Computed values

Within rVV10, the Co$_{\mathrm{Ni}}$ defect in CdI2-type NiO$_{2}$ (1 of 9 replaced) is found to have a substitution energy of -0.5 eV.
Within HSE06, Cu substituting for Pd (site 1 of 4) in Ti2NbPd8 [P-1] (1 in 24) (remark: doubtful: it includes the strain energy of another functional's geometry) is found to have a substitution energy of 0.8 eV.
Si substituting for In in Mg2AgInSe4 [I-42m] (1 in 5) was studied in r2SCAN, where its substitution energy equals 2.2 eV.
Within HSE06, the Au$_{\mathrm{Al}}$ defect (12-fold site) in ε-Fe$_{5}$Al$_{8}$ (1 of 16 replaced) (remark: doubtful: it includes the strain energy of another functional's geometry) is found to have a substitution energy of -0.2 eV.
W substituting for Cu in stannite Cu2ZnGeS4 [I-42m] (1 in 8) was studied in PET-OMat-S (machine-learned potential), where its substitution energy equals 3.1 eV.
Within PBEsol, the Sb$_{\mathrm{Ge}}$ defect in Ta$_{2}$V$_{2}$GeSi [No. 99] (1 of 4 replaced) is found to have a substitution energy of 1.7 eV.
The Hf$_{\mathrm{Sc}}$ defect in ScAu [No. 221] (1 of 16 replaced) was studied in r2SCAN-L (remark: doubtful: it includes the strain energy of another functional's geometry), where its substitution energy equals 0.9 eV.
The Cu$_{\mathrm{Zn}}$ defect in Mg$_{5}$AgZn$_{2}$ [No. 69] (1 of 8 replaced) was studied in PET-OMAD-S (machine-learned potential), where its substitution energy equals 0.0 eV.
Within HSE06, the As$_{\mathrm{O}}$ defect in cubic ReO$_{3}$ [No. 221] (1 of 24 replaced) (remark: doubtful: it includes the strain energy of another functional's geometry) is found to have a substitution energy of 5.0 eV.
The I$_{\mathrm{Te}}$ defect in V$_{2}$Te [No. 129] (1 of 8 replaced) was studied in vdW-DF2, where its substitution energy equals 0.4 eV.
Within PET-OMat-S+D3(BJ) (machine-learned potential), the Pd$_{\mathrm{Au}}$ defect in LiAuP$_{2}$ [No. 9] (1 of 10 replaced) is found to have a substitution energy of -0.1 eV.
The Sb$_{\mathrm{Ge}}$ defect in Zr$_{3}$TiVGe$_{3}$ [No. 162] (1 of 12 replaced) was studied in PET-OMat-S (machine-learned potential), where its substitution energy equals 0.6 eV.
Within MACE-MPA-0 (machine-learned potential), the Cu$_{\mathrm{Co}}$ defect in CoWP$_{2}$ [No. 194] (1 of 8 replaced) is found to have a substitution energy of 1.3 eV.
The Pd$_{\mathrm{Cu}}$ defect in Nb$_{5}$Cu$_{4}$Si$_{4}$ [No. 87] (1 of 12 replaced) was studied in WC (remark: doubtful: it includes the strain energy of another functional's geometry), where its substitution energy equals -0.4 eV.
Within LDA, Zn substituting for Ga in Mg2RuGa3 [R-3m] (1 in 12) (remark: doubtful: it includes the strain energy of another functional's geometry) is found to have a substitution energy of 0.0 eV.
The Zn$_{\mathrm{Ag}}$ defect in Ag$_{2}$Cu$_{3}$Al$_{8}$ [No. 65] (1 of 4 replaced) was studied in r2SCAN, where its substitution energy equals 0.2 eV.
Within r2SCAN, In substituting for Al (site 1 of 5) in NiAg4Al5 [Pm] (1 in 20) is found to have a substitution energy of 0.5 eV.
The Ca$_{\mathrm{Y}}$ defect in YZnGa$_{2}$ [No. 123] (1 of 8 replaced) was studied in SevenNet-0 (machine-learned potential), where its substitution energy equals 0.8 eV.
Within r2SCAN, the Sn$_{\mathrm{Al}}$ defect (4-fold site) in BaPt$_{2}$Al$_{2}$ [No. 67] (1 of 12 replaced) is found to have a substitution energy of 0.3 eV.
The Br$_{\mathrm{Se}}$ defect (site 1 of 3) in La$_{8}$As$_{3}$Se$_{5}$ [No. 166] (1 of 10 replaced) was studied in PET-MAD-S 1.6 (machine-learned potential), where its substitution energy equals 1.3 eV.
Within PET-OMat-S (machine-learned potential), the Ni$_{\mathrm{Pd}}$ defect (site 4 of 4) in TaPd$_{3}$ [No. 11] (1 of 24 replaced) is found to have a substitution energy of 0.4 eV.
The Hg$_{\mathrm{Zn}}$ defect (site 6 of 8) in Zn$_{8}$S$_{5}$Te$_{3}$ [No. 156] (1 of 32 replaced) was studied in r2SCAN, where its substitution energy equals 1.4 eV.
Within HSE06, the Pd$_{\mathrm{Ir}}$ defect in PuIr$_{3}$B$_{2}$ [No. 191] (1 of 18 replaced) (remark: doubtful: it includes the strain energy of another functional's geometry) is found to have a substitution energy of -0.9 eV.
Lu substituting for Ti in geikielite (MgTiO3) [R-3] (1 in 8) was studied in r2SCAN+rVV10 (remark: doubtful: it includes the strain energy of another functional's geometry), where its substitution energy equals 2.7 eV.
Within PBEsol, the Si$_{\mathrm{Ga}}$ defect in Zr$_{3}$Ru$_{4}$Ga [No. 166] (1 of 4 replaced) is found to have a substitution energy of -0.5 eV.
Within HSE06, the Zn$_{\mathrm{In}}$ defect in thortveitite-type In$_{2}$Si$_{2}$O$_{7}$ (1 of 6 replaced) is found to have a substitution energy of 3.3 eV.
The P$_{\mathrm{S}}$ defect (site 4 of 4) in PbZnS$_{2}$ [No. 156] (1 of 16 replaced) was studied in rVV10, where its substitution energy equals 1.3 eV.
The P$_{\mathrm{O}}$ defect (site 2 of 3) in Ba$_{2}$Sc$_{2}$O$_{5}$ [No. 55] (1 of 20 replaced) was studied in PBEsol, where its substitution energy equals 6.5 eV.
The As$_{\mathrm{Sb}}$ defect in Ni$_{2}$SnSb [No. 59] (1 of 8 replaced) was studied in PET-OMat-S (machine-learned potential), where its substitution energy equals 0.1 eV.
Within r2SCAN, the Sn$_{\mathrm{P}}$ defect in LaCrP$_{2}$O$_{8}$ [No. 147] (1 of 6 replaced) (remark: doubtful) is found to have a substitution energy of 6.6 eV.
Within PBEsol+D3(BJ), the Si$_{\mathrm{Al}}$ defect (site 2 of 5) in Ga$_{3}$Al$_{5}$As$_{8}$ [No. 6] (1 of 10 replaced) (remark: doubtful: it includes the strain energy of another functional's geometry) is found to have a substitution energy of 1.6 eV.
Within SOGGA11, the S$_{\mathrm{Se}}$ defect (site 1 of 2) in Y$_{4}$AsSe$_{3}$ [No. 139] (1 of 12 replaced) (remark: doubtful: it includes the strain energy of another functional's geometry) is found to have a substitution energy of -0.1 eV.